First-principles data

Formula  Symmetry  Theory  Result
Rb2ZrMo3O12  C2/c  hybrid DFT (HSE06)  calculated minimum vertical gap between the valence and conduction bands 5.07 eV; calculated Eg^SOC 5.06 eV
ZnBeTe2 (zinc beryllium telluride)  Cm, No. 8  hybrid DFT (HSE06)  calculated minimum vertical gap between the valence and conduction bands 2.68 eV; calculated Eg^SOC 2.29 eV; calculated lowest direct energy gap with spin–orbit effects 2.41 eV